Computed values

Crystal; Space group; Method; Remark; net magnetic moment μ [μB per atom]
KNa3B3C21; Cm; r2SCAN; -; 0.0
PbHgTi₅B₈; P3m1; r2SCAN; -; 0.0
La2PrInSbAs2; P4/nmm; r2SCAN; 4f moments left out; 0.0
Mg7Cd8Zn16SnTe32; P-42m; HSEsol; -; 0.0
Sn₄CdNb₆Hf₄C₈; P2/m; r2SCAN; -; 0.0
alpha-BiB3O6; C2; HSE06; -; 0.0
Al₇Cu₂₄Sb; Amm2; r2SCAN; -; 0.0
La7Ni8ScO16(O2)8; P1; r2SCAN+U; -; 0.0
Si₂BP; I4̄2d; r2SCAN+rVV10; -; 0.0
GaOCl; Pca2₁; HSE06+D3; -; 0.0
YZnAsS; R3m; HSE06+D3; -; 0.0
Sb3AsS4Br3Cl; P1; r2SCAN+rVV10; -; 0.0